{"formula": "Cd2HgZnSe4", "sg": "R3m", "xc": "PBEsol", "frequency of the lowest Γ-point optical mode (negative values denote imaginary frequencies) [cm-1]": 22.03, "κ_ph(300 K) perpendicular to the c axis [W m-1 K-1]": 2.094}
{"formula": "Na2K2SeTe", "sg": "#99", "xc": "r2SCAN", "ΔE_f [eV atom⁻¹]": -1.25}
{"formula": "Sr4TeSe3", "sg": "#47", "xc": "PBEsol", "polycrystalline shear wave velocity [km/s]": 2.386, "elastic Debye temperature θ_D [K]": 249.7}
{"formula": "HgCd2MgTe4", "sg": "#111", "case": "at 2 GPa", "xc": "r²SCAN+D3(BJ)", "mean atomic volume [A^3/atom]": 32.8}